Computed values

With RPBE//r2SCAN+rVV10, we obtain for a neutral S atom on Ge's site in H-covered Ge(111) (1.25 nm² cell) (remark: r2SCAN+rVV10 missed its lab check; includes a rearrangement of the surface) a ΔE_seg from layer 8 to layer 2 (negative values favour segregation) of -0.62 eV, an energy of segregation from the 8th to the 3rd atomic layer (negative when favoured) of 0.00 eV and a layer-8-to-layer-4 segregation energy, negative if favored of 0.01 eV.